At the SevenNet-l3i5 (machine-learned potential) level, MoReS4 [P-6m2, No. 187] (remark: doubtful: it includes the strain energy of another functional's geometry) shows a formation enthalpy of -0.58 eV atom⁻¹.